DFT results

HSE gives CoGe₂ in Pnnm (remark: doubtful: it includes the strain energy of another functional's geometry) a structural energy difference relative to the I4/mcm form of 2.16 meV/atom.